formula & method & remark & result \\
\hline
Rh adatom on freestanding 1H-MoS$_{2}$ (monolayer, ε = 4% biaxial tension) with one S vacancy on each side, nearest to each other & HSE06+rVV10 on r2SCAN+rVV10 geometries & not checked against measurements; may not be converged; leaving the opening costs more & energy barrier for passing through the monolayer from the landing site 0.22 eV; through-sheet diffusion barrier from the deepest site 0.54 eV \\
one Ni atom on free-standing monolayer 1H-MoS2 with one S vacancy in the upper face, at 2% biaxial tension & r2SCAN+rVV10 & not checked against measurements & permeation barrier through the sheet from the upper side, relative to the adsorption site where the atom lands 3.10 eV; through-sheet diffusion barrier from below, starting at the landing site 2.14 eV \\
single Rh atom on unsupported monolayer hexagonal BN with one B vacancy at 6% equibiaxial tensile strain & r2SCAN+rVV10 & not checked against measurements; leaving the opening costs more & energy barrier for passing through the monolayer from the landing site 1.11 eV \\
single Ir atom on freestanding 1T-PtSe$_{2}$ monolayer with two Se vacancies at nearest sites on opposite faces & r2SCAN+rVV10 & not checked against measurements; leaving the opening costs more & energy barrier for passing through the monolayer from the landing site 1.19 eV \\